| Crystal | Space group | Functional | CBM effective mass [m₀] |
|---|---|---|---|
| triclinic TlHg2AlBr4 | P1, #1 | r2SCAN+rVV10 | 0.72 |
| monoclinic FrRbCu2Te2 | Cm, #8 | r2SCAN+rVV10 | 0.28 |
| rhombohedral Ac2AgUS6 | R3, #146 | r2SCAN+rVV10 | 4.00 |
| monoclinic K2Ag4S3 | C2/m, #12 | r2SCAN | 0.34 |
| monoclinic Rb2MnZr2Se6 | C2/m, #12 | r2SCAN+rVV10 | 1.10 |
| Ag2PbMgCl6 | R3 | r2SCAN+rVV10 | 1.20 |
| cubic Cu3MnS4 | P-43m, #215 | r2SCAN | 3.20 |
| triclinic MgCrO3 | P-1, #2 | r2SCAN+U | 4.30 |
| P2S3 | Pmn21 | r2SCAN+rVV10 | 1.40 |
| cubic Rb2GeBr6 | Fm-3m, #225 | r2SCAN+rVV10 | 0.34 |
| NdOsO4 | Pna21 | r2SCAN | 1.90 |
| triclinic Li2TlReCl8 | P-1, #2 | r2SCAN+rVV10 | 1.40 |
| orthorhombic Na4BaCl6 | Cmcm, #63 | r2SCAN+rVV10 | 1.00 |
| monoclinic GdPtF7 | P21/c, #14 | r2SCAN | 7.40 |
| monoclinic C6H6N4 | P21/c, #14 | r2SCAN+rVV10 | 2.60 |
| tetragonal Rb3Nb(O2)4 (rubidium tetraperoxoniobate) | I-42m, #121 | r2SCAN | 3.10 |
| orthorhombic SrCaCdP2 | Cmc21, #36 | r2SCAN+rVV10 | 0.40 |
| TlPHS3 | C2/m | r2SCAN | 0.47 |
| tetragonal Mg30CoAlO32 | P4/mmm, #123 | r2SCAN+U | 0.38 |
| orthorhombic ScTeCl | Pmmn, #59 | r2SCAN+rVV10 | 1.40 |
| orthorhombic YMnGaO5 | Pbam, #55 | r2SCAN+U | 0.74 |
| monoclinic Rb3CuPd2F9 | C2/m, #12 | r2SCAN | 3.10 |
| trigonal RbSrUBr6 | P-31c, #163 | r2SCAN+U | 18.00 |
| C6H6AgClN4O4 | P-1 | r2SCAN+rVV10 | 2.60 |
| Hf3Ni4Sb4 | I-42m | r2SCAN | 0.78 |
| monoclinic VO(SeO3) (vanadyl selenite) | P21/c, #14 | r2SCAN+U | 2.70 |
| Ca2BiTaO6 | R-3 | r2SCAN | 0.94 |
| monoclinic B4C (tetraboron carbide) | Cm, #8 | r2SCAN | 0.69 |
| orthorhombic LuMn2O5 | Pbam, #55 | r2SCAN+U | 4.00 |
| tetragonal BaPbCu2F8 | I422, #97 | r2SCAN | 48.00 |
| RaPuCl6 | R-3 | r2SCAN+rVV10 | 32.00 |
| tetragonal Ba2Cu2SeSF2 | P4mm, #99 | r2SCAN | 0.47 |